| Compound | Space group | Case | Method | Remark | Result |
|---|---|---|---|---|---|
| alpha-quartz SiO2 | P3221 | (O(i) + H(i)) complex, overall spin moment 0 μB when the defect charge is +1, 1 μB when it is 0, metastable arrangement when it is 0 | HISS | a lower electronic state was found; one vibration describes it poorly; such values missed their lab check | Huang-Rhys parameter for charge state +1, from the relaxed geometry of charge state 0 45; effective vibrational quantum ħΩ at charge +1 along the generalized coordinate Q between charge states +1 and 0 83 meV; Huang-Rhys parameter for charge state 0, from the relaxed geometry of charge state +1 110; effective vibrational quantum ħΩ at charge 0 along the generalized coordinate Q between charge states +1 and 0 52 meV |
| monoclinic HfO2 | - | (H(i) + H(i)) complex, overall spin moment 1 μB when the defect charge is -1, 0 μB when it is -2, metastable arrangement when it is -2 | HSE | one charge is never the lowest (negative U); the pair isn't bound at some charges; one vibration describes it poorly; such values missed their lab check | Huang-Rhys parameter for charge state -1, from the relaxed geometry of charge state -2 22; effective vibrational quantum ħΩ at charge -1 along the generalized coordinate Q between charge states -1 and -2 119 meV; Huang-Rhys parameter for charge state -2, from the relaxed geometry of charge state -1 51; effective vibrational quantum ħΩ at charge -2 along the generalized coordinate Q between charge states -1 and -2 40 meV |